Computed values

formula	space group	theory	mean atomic volume [Å3/atom]
Ti2Ag3CO2	R-3m	PBEsol	12.8
Rb2TiAs2	Ibam	r2SCAN+rVV10	33.5
Ba3Bi2	Pnma	r2SCAN+rVV10	45.4
KTe2	C2/c	r²SCAN	39.0